Simulation summary

Q: What does DFT (r2SCAN) give for Mg4WRh5 [P4/mmm]?
A: The imaginary part of the interband dielectric function at 3 eV is 12 and the imaginary part of the interband dielectric function at 5 eV is 7.5.